DFT results

r²SCAN+rVV10 gives Hf₀.₅Zr₀.₅O₂ + 3.12 at.% Sr + 3.12 at.% W (cation basis), orthorhombic Pbca, antipolar (fully relaxed, single Hf₁₅Zr₁₅SrWO₆₄ SQS) a Bader charge of Sr (average) of 1.59 e, a Bader charge of Hf (average) of 2.73 e, a Bader charge of Zr (average) of 2.69 e, a Bader charge of W (average) of 3.14 e and a Bader charge of O (average) of -1.34 e.